DFT results

Sn2SiGe2 (C2/m) by DFT-r2SCAN -> calculated band gap 0.00 eV
hafnium niobium carbide (Hf4NbC5) (I4/m), (100)-oriented surface, 10.8 Å thick film by DFT-HSE06 -> calculated band gap 0.00 eV
Ga6P5As (P31m) by DFT-r2SCAN -> calculated band gap 1.61 eV
α-Ga2O3 (R-3c) by HSE06@PBE -> calculated band gap 4.42 eV [measured: band gap 5.1 eV (α, corundum)]
hafnium tantalum aluminum carbide (HfTa2AlC4) (P1) by DFT-r2SCAN -> calculated band gap 0.00 eV
ScNbB3 (Cmcm), (001) surface, 7.8 Å film by DFT-HSE06 -> calculated band gap 0.00 eV
Ir-Co compound IrCo4 (I4/mmm), (101)-oriented surface, 7.6 Å thick film by PBEsol+DMFT -> calculated band gap 0.00 eV
aluminum phosphide (AlP) (P4_2/mnm), (001)-oriented surface, 11.7 Å thick film by DFT-HSE06 -> calculated band gap 2.56 eV [measured: bulk AlP (F-43m): band gap 2.45 eV (300 K, indirect)]